First-principles data

We ran r²SCAN on CdSbS2Br (C2/m) and found that its in-plane electron effective mass is 0.31 mₑ, its n-type DOS effective mass is 1.2 mₑ, its effective conduction band density of states (300 K) is 3.5e+19 cm^-3, its energy offset of the second conduction band from the first is 0.34 eV, its mh is 1.4 mₑ and its in-plane hole effective mass is 1.4 mₑ.

When AuSeO₃Cl (P1̄, triclinic) is calculated with r2SCAN+rVV10, the in-plane electron effective mass is 0.99 mₑ, the n-type DOS effective mass is 1.9 mₑ, the effective conduction band density of states (300 K) is 6.8e+19 cm^-3, the energy offset of the second conduction band from the first is 0.50 eV, the mh is 4.4 mₑ and the in-plane hole effective mass is 11 mₑ.

When NaAt·2H2O (P-1) is calculated with r2SCAN+rVV10, the in-plane electron effective mass is 0.34 mₑ, the n-type DOS effective mass is 0.33 mₑ, the effective conduction band density of states (300 K) is 4.8e+18 cm^-3, the energy offset of the second conduction band from the first is 2.10 eV, the mh is 3.9 mₑ and the in-plane hole effective mass is 5.3 mₑ.

We ran r2SCAN+U+rVV10 on Hg3MoTe2F6 (C2/m) and found that its in-plane electron effective mass is 0.90 mₑ, its n-type DOS effective mass is 1.2 mₑ, its effective conduction band density of states (300 K) is 3.1e+19 cm^-3, its energy difference from the first conduction band to the next with the same spin is 0.42 eV, its separation between the spin-up and spin-down conduction band minima is 0.21 eV and its mh is 4.5 mₑ.